First-principles data

Formula, Space group, Method, Calculated electronic band gap [eV]
monoclinic Zr8Mo15TeO64, "Cm, monoclinic", hybrid DFT (HSE06), 4.15